- orthorhombic Pd7Se4(010)/cubic MgTe2(100) interface: r2SCAN+rVV10 interfacial dipole 0.48 eV
- monoclinic SrAl4O7(100)/zircon-type NbBO4(110) interface: r2SCAN+rVV10 interfacial dipole -2.34 eV
- orthorhombic PbZrO3(001)/tetragonal AgLaOS(001) interface: r2SCAN+rVV10 interfacial dipole -0.17 eV
- tetragonal TaP(001)/cubic CdTe(100) interface: r2SCAN+rVV10 interfacial dipole 0.42 eV
- tetragonal TaP(001)/rhombohedral Ga2O3(01-12) interface: r2SCAN+rVV10 interfacial dipole 0.38 eV
- antimonene/TeO2 van der Waals heterostructure: r2SCAN+rVV10 interfacial dipole 0.074 eV
- P-6m2 NbN(10-10) on Ia-3d Y3Al5O12(110): r2SCAN+rVV10 interfacial dipole 1.31 eV
- BiBrTe/arsenene van der Waals heterostructure: r2SCAN+rVV10 interfacial dipole -0.033 eV
- hexagonal BaAg5(0001)/rhombohedral B(10-11) interface: r2SCAN+rVV10 interfacial dipole -1.11 eV
- cubic K2SiF6(111)/rhombohedral Sb2TeSe2(0001) interface: r2SCAN+rVV10 interfacial dipole -0.34 eV
- P-62m TaN(11-20) on F-43m ScNiBi(100): r2SCAN+rVV10 interfacial dipole 1.23 eV
- R3m BaTiO3(11-20) on Cc BiScO3(010): r2SCAN+rVV10 interfacial dipole 0.05 eV
- BiTeCl/In2Se3-oct van der Waals heterostructure: r2SCAN+rVV10 interfacial dipole -0.039 eV
- tetragonal ZnCN2(100)/orthorhombic SiS2(110) interface: r2SCAN+rVV10 interfacial dipole 0.79 eV
- PbI2 on PtO2: r2SCAN+rVV10 interfacial dipole -0.131 eV
- PtS2/PbI2 van der Waals heterostructure: r2SCAN+rVV10 interfacial dipole 0.093 eV
- tetragonal AgLaOS(001)/tetragonal Pb2ZrTiO6(110) [perovskite (100)] interface: r2SCAN+rVV10 interfacial dipole 0.70 eV
- orthorhombic PtGe2(101)/cubic InAs(110) interface: r2SCAN+rVV10 interfacial dipole -0.18 eV
- cubic RuAl(110)/rhombohedral LaSb5O12(10-14) interface: r2SCAN+rVV10 interfacial dipole -0.91 eV
- Bi2Te2Se/In2Se3-tet van der Waals heterostructure: r2SCAN+rVV10 interfacial dipole -0.004 eV
- tetragonal TaO2(100)/tetragonal Cu2CdGeSe4(103) interface: r2SCAN+rVV10 interfacial dipole -0.18 eV
- Pm-3m ZrIr3(111) on P3121 GeO2(10-10): r2SCAN+rVV10 interfacial dipole -1.10 eV
- tetragonal Pd4S(110)/orthorhombic Si2N2O(100) interface: r2SCAN+rVV10 interfacial dipole -0.83 eV
- monoclinic CoGe(001)/tetragonal AlInP2(001) [zincblende (100)] interface: r2SCAN+rVV10 interfacial dipole -0.07 eV
- PbFI/PbI2 van der Waals heterostructure: r2SCAN+rVV10 interfacial dipole 0.00 eV
- cubic LuPd(110)/monoclinic SrGa4O7(001) interface: r2SCAN+rVV10 interfacial dipole -0.15 eV
- SnS on PbBi2Te4: r2SCAN+rVV10 (remark: unreliable, as it has next to no gap) interfacial dipole -0.099 eV
- Fd-3m C(100) on Amm2 BaTiO3(100): r2SCAN+rVV10 interfacial dipole 1.52 eV
- orthorhombic ScGe2(010)/cubic Cu3TaS4(100) interface: r2SCAN+rVV10 interfacial dipole -1.41 eV
- monoclinic BiS2(10-1)/tetragonal MgSiAs2(001) interface: r2SCAN+rVV10 interfacial dipole 0.16 eV
- hexagonal NiSb(0001)/tetragonal Zn3P2(101) interface: r2SCAN+rVV10 interfacial dipole 0.32 eV
- monoclinic YTaO4(001)/cubic AgCl(110) interface: r2SCAN+rVV10 interfacial dipole -0.29 eV